DFT results

Calculations on an initially bare In$_2$O$_3$(111) slab in the bixbyite structure with 3.4 O/nm² removed and 2 Cl added in place of each (surface unit cell of 1.78 nm²) with r²SCAN+rVV10 (remark: a rebuilt layer, which a real surface needn't reach) yield a mean net atomic charge (Bader) of added Cl with 3 In neighbors of -0.62 e and a mean Cl-In bond length for added chlorine bonded to 3 In of 2.705 angstrom. Calculations on a Ti$_{i}$ center in cubic ZnTe (space group F$\bar{4}$3m) with hybrid DFT (HSE06) yield a r$_{min}$(Ti–Zn), charge state q = +2 of 2.83 angstrom and a r$_{min}$(Ti–Zn), charge state q = +1 of 2.78 angstrom. With DFT (r2SCAN), we obtain for hexagonal Zr$_5$Pb$_3$Si (space group P6$_3$/mcm) (structure optimized with r2SCAN) a mean Fermi velocity v$_F$ of 3.40 ×10⁵ m/s. With DFT (r2SCAN), we obtain for erbium-doped Hf$_{0.5}$Zr$_{0.5}$O$_2$ in the polar Pca2_1 phase, Er on 12.5% of cation sites with compensating V_O on 3.12% of O sites (fully relaxed (zero stress), one Hf$_{14}$Zr$_{14}$Er$_4$O$_{62}$ SQS realization, single ferroelectric domain, Voigt axes 1 ∥ long lattice vector and 3 ∥ P counted from fluorite) (remark: not checked against measurements) a d31 of 1.4 pm/V, a d32 of -3.2 pm/V, a d15 of 3.0 pm/V and a d24 of 9.8 pm/V. Calculations on interstitial O$_2$ in amorphous In-Zn-O (In:Zn = 1:1) (mean over sites beside voids) with HSE06 (relaxed in HSE06) (remark: a learned potential made the glass; not checked against measurements, and a related check on crystals missed) yield an E$_{CBM}$ - E(0/2−) of 0.48 eV and an E$_{CBM}$ - E(−/2−) of 0.32 eV. With ωB97M-V/SMD//B3LYP-D4, we obtain for the aqueous cleavage of the Si-N bond of Si(NHSiH3)3-NH2 (a cluster model of silicon nitride) by HF with H3PO4 (3 further explicit waters, etchant at 1 mol/L, its parts already together, associative path) (remark: this method missed its lab check) a Gibbs free energy change for forming the third intermediate (adduct) from the isolated reactants at 25 °C of -58.3 kJ mol⁻¹, a ΔG$_{TS4}$ relative to the sum of the isolated reactants (Si-O scission, T = 25 °C) of -15.0 kJ mol⁻¹, a relative Gibbs energy of intermediate 4 (adduct, 25 °C, separated reactants taken as zero) of -56.2 kJ mol⁻¹, a ΔG‡ of TS5 measured from the separated reactants (H-transfer step, 25 °C) of -41.4 kJ mol⁻¹, a G(fifth intermediate, adduct) − G(separated reactants) at 25 °C of -41.7 kJ mol⁻¹ and a ΔG(TS6, Si–N cleavage) vs. separated reactants at 25 °C of -20.7 kJ mol⁻¹. With r²SCAN+rVV10, we obtain for a proton bound to O at the 180° domain wall on (010) in polar orthorhombic (Pca21) HfO2 (with the tetragonal pattern reversed and the polar layers in register, which is locally Pbca, charge +1, defect at (0.25, 0.25, 0.25) of the non-polar parent's cell, 4-fold O site, one defect per 53 Å² of wall, wall moving with oxygen crossing the cation plane) (remark: not checked against measurements) a ΔE‡ for motion of the undefected domain wall, same area of wall of 0.826 eV. Calculations on the reaction O-H* + Hf(MeCp)2Me(OMe) → O-Hf(MeCp)2Me* + MeOH (Hf(MeCp)2Me(OMe) = methoxo(methyl)bis(methylcyclopentadienyl)hafnium) at a full inhibitor layer of bis(dimethylamino)dimethylsilane (bound by SiMe2(NMe2)2 + H* → SiC4H12N* + C2H7N; 2.1 per nm²), less one molecule per cell, on amorphous SiO$_2$ with 4.1×10¹⁴ OH/cm² (1.45 nm² surface unit cell) with ωB97M-V//r²SCAN+rVV10 (remark: not checked against measurements; one patch of a glass that a learned potential made; the reference layer relaxed to a lower form; the slab has a lower form) yield a transition-state level, with the zero of energy at the separated reactants of -0.37 eV, a ΔE‡ (from the adsorbed state) of 0.68 eV, a change in transition-state energy on inhibition, inhibited minus uninhibited, most favourable site on each surface of 0.55 eV, an adsorbed-product state energy with respect to the isolated reactants of -0.75 eV and a ΔE, separated reactants → separated products of -0.62 eV.